{"formula": "InGaZnO₄ in a low-density amorphous state at 5.24 g/cm³", "case": "Zn atom (neighbours O at 1.86, 1.87 and 2.04 Å; nearest metal Zn at 3.18 Å; 3.69 Å from the defect) at interstitial H (charge +1; as a hydroxyl; nearest metals Zn at 2.4 Å, Zn at 2.4 Å, In at 2.7 Å, In at 2.7 Å and In at 2.7 Å)", "xc": "HSE06 on r²SCAN geometries", "remark": "such values missed their lab check; a learned potential made the glass", "quadrupole coupling C_Q of ⁶⁷Zn [MHz]": 49.0, "field-gradient asymmetry η": 0.70}